Simulation summary

Within r²SCAN, interstitial H (charge -1; with two electrons trapped on metals) in amorphous InGaO_x (In/Ga = 2/1) (remark: not checked against measurements; a learned potential made the glass; with the core hole its sign may differ; most sites may ionize in a larger cell; some sites aren't minima in HSE06; some sites include a lasting rearrangement of the glass; most sites are probably less stable than at charge +1) is found to have a 1σ dispersion of the initial-state O 1s binding energy shift among 33 sites, averaged per site over O within 4 Å of the defect excluding hydroxyls, relative to the same atoms without the defect of 0.11 eV.

Interstitial H (charge -1) in amorphous mixed oxide of indium, gallium and zinc in the atomic proportions 2:1:3 was studied in r²SCAN (remark: not checked against measurements; a learned potential made the glass; with the core hole its sign may differ; some sites aren't minima in HSE06; some sites include a lasting rearrangement of the glass; most sites probably have a lower form), where its 1σ dispersion of the initial-state O 1s binding energy shift among 28 sites, averaged per site over O within 4 Å of the defect, relative to the same atoms without the defect equals 0.09 eV.

Within r²SCAN, interstitial H (charge -1) in amorphous mixed oxide of indium, gallium and zinc in the atomic proportions 1:4:1 (remark: not checked against measurements; a learned potential made the glass; with the core hole its sign may differ; some sites include a lasting rearrangement of the glass; most sites probably have a lower form) is found to have a 1σ dispersion of the initial-state O 1s binding energy shift among 32 sites, averaged per site over O within 4 Å of the defect, relative to the same atoms without the defect of 0.08 eV.

An O vacancy (charge +2) in amorphous In-Ga-Zn oxide (In:Ga:Zn = 4:2:3) was studied in r²SCAN (remark: not checked against measurements; a learned potential made the glass; with the core hole its sign may differ; some sites aren't minima in HSE06; some sites include a lasting rearrangement of the glass), where its 1σ dispersion of the initial-state O 1s binding energy shift among 24 sites, averaged per site over O within 4 Å of the defect, relative to the same atoms without the defect equals 0.11 eV.